Simulation summary

## MgCN2 in R-3m, +1.5% biaxial strain in the (0001) plane
DFT-PBEsol results
theoretical energy gap: 3.76 eV

## GaB3As3Bi in P3m1
DFT (r2SCAN) results
density ρ: 6.340 g/cc
average nearest-neighbour interatomic distance: 2.164 Å
cell length a: 3.644 Å
c-axis length: 12.20 Å
average distance from the Bi site to its 4 nearest neighbors: 2.314 Å

## CdZn3Te4 in P-4m2, +0.8% biaxial strain in the (001) plane
MN15-L results
theoretical energy gap: 1.58 eV

## AlInWO6 in P312, (10-10) in-plane biaxial strain of +2%, no out-of-plane cell relaxation
DFT (r2SCAN) results
average nearest-neighbour interatomic distance: 1.968 Å
shortest O–X distance (X in the first shell): 1.939 Å
longest O bond length in the first coordination shell: 2.177 Å